{"compound": "rock salt tin monoselenide", "space_group": "Fm-3m", "system": "point defect Ti_{Sn}, 1 in 16", "method": "PBEsol", "remark": "doubtful", "substitution energy [eV]": -0.30}
{"compound": "SnHgSe2", "space_group": "R3m", "method": "rVV10", "bulk modulus [GPa]": 21}